When YLu3O8 in Cm is calculated with MACE-MPA-0 (machine-learned potential), the VRH shear modulus G is 64.12 GPa, the isotropic Young's modulus in the Voigt–Reuss–Hill (VRH) scheme is 170.3 GPa, the ω_max(Γ) of the simulation cell is 887.9 cm-1, the energy of mixing ΔE_mix (reference states: YO2 and LuO2, both in space group C2/m) is 5.269 meV atom⁻¹, the isotropic Poisson ratio (VRH) is 0.328 and the longitudinal sound velocity v_l (polycrystalline) is 5.513 km/s. We ran GGA-PBEsol on cesium bifluoride in R-3m and found that its VRH shear modulus G is 2.60 GPa, its isotropic Young's modulus in the Voigt–Reuss–Hill (VRH) scheme is 7.43 GPa, its single-crystal elastic constant C11 is 23.01 GPa, its single-crystal elastic constant C12 is 13.44 GPa and its single-crystal elastic constant C13 is 14.22 GPa. We ran EAM (force field) on Ta2CoNi3 in R-3m and found that its VRH shear modulus G is 71.05 GPa, its isotropic Young's modulus in the Voigt–Reuss–Hill (VRH) scheme is 188.1 GPa, its ω_max(Γ) of the simulation cell is 419.1 cm-1, its isotropic Poisson ratio (VRH) is 0.324, its longitudinal sound velocity v_l (polycrystalline) is 4.585 km/s and its v_t (polycrystal) is 2.341 km/s. When Cd6S2Te3Se in Cm is calculated with Stillinger-Weber (force field), the VRH shear modulus G is 25.62 GPa, the isotropic Young's modulus in the Voigt–Reuss–Hill (VRH) scheme is 65.38 GPa, the ω_max(Γ) of the simulation cell is 344.5 cm-1, the energy of mixing ΔE_mix (reference states: Cd3STe2 and Cd3SSe2, both in space group P3m1) is 5.279 meV atom⁻¹, the isotropic Poisson ratio (VRH) is 0.276 and the longitudinal sound velocity v_l (polycrystalline) is 3.845 km/s.